Calculated properties

Within r²SCAN+rVV10, the In-Pd compound InPd (P63/mmc) is found to have an electronic density of states near the Fermi level (within about 0.2 eV) of 0.330 states/eV per atom and a mean Fermi velocity ⟨vF⟩ of 9.836 10⁵ m/s.

Within rMS-RPBEl, the molybdenum arsenide MoAs (P-6m2) (uniaxially strained by -3% along [0001], zero transverse strain) is found to have an electronic density of states near the Fermi level (within about 0.2 eV) of 0.442 states/eV per atom, a mean Fermi velocity ⟨vF⟩ of 5.531 10⁵ m/s, an unscreened plasma energy averaged over polarisation directions of 5.067 eV, a Drude plasma frequency for light polarized in the basal plane of 4.860 eV, an intraband plasma energy for polarisation parallel to the c axis of 5.458 eV and a bulk resistivity × MFP, directional mean of 12.13 10⁻¹⁶ Ω m².

Within mBEEF, Pd2Ag2Al (I4/mmm) (+4.5% shear strain between [100] and [001]) is found to have an electronic density of states near the Fermi level (within about 0.2 eV) of 0.252 states/eV per atom, a ΔE vs. the undeformed cell of 5.248 meV/atom and a shear stress component of 2.543 GPa.

the Ti-Ag-Cu compound Ti2AgCu (P4mm) (lattice fixed to that of Hf2AgCu) was studied in MS-PBEl, where its electronic density of states near the Fermi level (within about 0.2 eV) equals 0.678 states/eV per atom and its mean Fermi velocity ⟨vF⟩ equals 3.259 10⁵ m/s.

Within HSE06 hybrid DFT, the W-Ru-Cu compound WRu2Cu (P4/mmm) (lattice fixed to that of WPt2Cu) is found to have an electronic density of states near the Fermi level (within about 0.2 eV) of 0.957 states/eV per atom.

alpha′-Ag3In (uniaxially strained by +0.5% along [111]) was studied in BEEF-vdW, where its electronic density of states near the Fermi level (within about 0.2 eV) equals 0.324 states/eV per atom and its mean Fermi velocity ⟨vF⟩ equals 11.75 10⁵ m/s.

Within SCAN, L12 MnPt3 (Pm-3m) is found to have an electronic density of states near the Fermi level (within about 0.2 eV) of 0.634 states/eV per atom, a mean Fermi velocity ⟨vF⟩ of 5.124 10⁵ m/s, a degree of spin polarisation around EF of 30.89 % and a maximum atom-resolved spin moment of 4.008 μ_B. In experiments on it, the ordered moment is 3.6 μB (Cu3Au type, for Mn, 77 K, neutron diffraction and magnetization).

Within rSCAN, Mo3S5Te (P31m) (on the lattice of Hf3S5Te) (remark: doubtful: a control may not isolate what it is meant to, or may not be quite as described) is found to have an electronic density of states near the Fermi level (within about 0.2 eV) of 0.594 states/eV per atom.

Within HSE06 hybrid DFT, the indium silicide In2Si (I4/mcm) is found to have an electronic density of states near the Fermi level (within about 0.2 eV) of 0.394 states/eV per atom.

Within TM, ordered Zr0.5Ti0.5As (P63mc) is found to have an electronic density of states near the Fermi level (within about 0.2 eV) of 0.390 states/eV per atom.

Within DFT-LDA, the zirconium vanadium nickel germanide ZrVNi2Ge4 (P4mm) is found to have an electronic density of states near the Fermi level (within about 0.2 eV) of 0.851 states/eV per atom and a maximum atom-resolved spin moment of 0.000 μ_B.

Within HISS, the tin lead silicide SnPb5Si2 (Amm2) is found to have an electronic density of states near the Fermi level (within about 0.2 eV) of 0.100 states/eV per atom.

Within r2SCAN meta-GGA, MoAlB MAB phase is found to have an electronic density of states near the Fermi level (within about 0.2 eV) of 0.215 states/eV per atom, an unscreened plasma energy averaged over polarisation directions of 3.140 eV and a bulk resistivity × MFP, directional mean of 23.60 10⁻¹⁶ Ω m².

Within r2SCAN meta-GGA, the Ti-Ta-Co-Al compound TiTaCoAl5 (P4/mmm) (lattice fixed to that of TiTaNbAl5) is found to have an electronic density of states near the Fermi level (within about 0.2 eV) of 0.481 states/eV per atom, a degree of spin polarisation around EF of -12.05 % and a maximum atom-resolved spin moment of 2.129 μ_B.

Within r²SCAN+D3(BJ), the hafnium tantalum titanium nitride Hf2TaTiN2 (Amm2) is found to have an electronic density of states near the Fermi level (within about 0.2 eV) of 0.383 states/eV per atom.

Within r2SCAN meta-GGA, the Ni-Au-Cu compound NiAu2Cu (Pmmm) is found to have an electronic density of states near the Fermi level (within about 0.2 eV) of 0.483 states/eV per atom and a mean Fermi velocity ⟨vF⟩ of 5.593 10⁵ m/s.

Within r2SCAN meta-GGA, the Ta-Nb-Ag-Ni compound TaNbAgNi (P4mm) is found to have an electronic density of states near the Fermi level (within about 0.2 eV) of 0.711 states/eV per atom, a mean Fermi velocity ⟨vF⟩ of 2.960 10⁵ m/s, an unscreened plasma energy averaged over polarisation directions of 3.669 eV, a Drude plasma frequency for light polarized in the basal plane of 3.943 eV, an intraband plasma energy for polarisation parallel to the c axis of 3.049 eV and a bulk resistivity × MFP, directional mean of 13.63 10⁻¹⁶ Ω m².

Within LAK, ordered SnSi1.5Ge0.5C2 (P3m1) is found to have an electronic density of states near the Fermi level (within about 0.2 eV) of 0.082 states/eV per atom.

Within r2SCAN meta-GGA, the lithium tin phosphide LiSnP (P63mc) is found to have an electronic density of states near the Fermi level (within about 0.2 eV) of 0.269 states/eV per atom.

the strontium silver gallium germanide SrAg2GaGe (Imm2) (lattice fixed to that of SrZn2GaGe) was studied in DFT (PBEsol), where its electronic density of states near the Fermi level (within about 0.2 eV) equals 0.361 states/eV per atom, its unscreened plasma energy averaged over polarisation directions equals 5.121 eV and its bulk resistivity × MFP, directional mean equals 14.86 10⁻¹⁶ Ω m².

Within revTPSS, ordered CuS0.25Se0.25Te0.5 (P3m1) is found to have an electronic density of states near the Fermi level (within about 0.2 eV) of 0.728 states/eV per atom.

ordered W0.5Mo0.5O2 (Cmmm) (uniaxially strained by -1.5% along [001]) was studied in DFT-LDA, where its electronic density of states near the Fermi level (within about 0.2 eV) equals 0.271 states/eV per atom.

Within TM, the nickel zinc silicide NiZnSi (P42/mmc) is found to have an electronic density of states near the Fermi level (within about 0.2 eV) of 0.482 states/eV per atom.

Within r²SCAN-L, Ti2WNi (P4/mmm) is found to have an electronic density of states near the Fermi level (within about 0.2 eV) of 0.919 states/eV per atom and a mean Fermi velocity ⟨vF⟩ of 3.321 10⁵ m/s.